Calculated properties

Task: estimate the PBEsol result for Ti2CN (P4/mmm) (uniaxial [100] strain of -0.8%) (remark: without LO-TO splitting).
Answer: highest phonon wavenumber at q = 0 (without LO–TO splitting) 612 1/cm

Task: estimate the PBEsol result for ordered Cd0.5Zn0.5S (P-4m2) (remark: without LO-TO splitting).
Answer: highest phonon wavenumber at q = 0 (without LO–TO splitting) 306 1/cm

Task: estimate the SevenNet-l3i5 (machine-learned potential) result for LaYMn2O6 (P-3m1) (remark: without LO-TO splitting).
Answer: highest phonon wavenumber at q = 0 (without LO–TO splitting) 728 1/cm

Task: estimate the r2SCAN result for PdTe2 (Pa-3) (remark: without LO-TO splitting).
Answer: highest phonon wavenumber at q = 0 (without LO–TO splitting) 147 1/cm